1. orthorhombic LiMnO4V [Cmcm, No. 63], temperature: 300, grain: 50, mass of: Li, mass: 63.5: Boltzmann equation in PET-OMat, on a structure that the potential relaxed and DFT didn't, with Li's mass set to 63.5 average κL at 300 K (MLIP, BTE, one element's mass modified) 2.74 W m⁻¹ K⁻¹, phonon thermal conductivity κph in the best heat-conducting direction at 300 K with the mass of one atomic species altered (Boltzmann transport, machine learning interatomic potential) 3.23 W m⁻¹ K⁻¹, phonon thermal conductivity κph in the lowest-κ direction at 300 K, from the Boltzmann equation with an ML potential and a modified mass for one element 2.05 W m⁻¹ K⁻¹, lattice thermal conductivity anisotropy ratio κ_max/κ_min at 300 K (BTE, machine-learned potential, one element's mass changed) 1.58, isotopically pure κ_lat at 300 K (orientational average, phonon BTE, machine-learned force field, mass substitution on one element) 2.78 W m⁻¹ K⁻¹, phonon ⟨Γ/ω⟩ at 300 K (MLIP, BTE, modified mass for one element) 5.20 %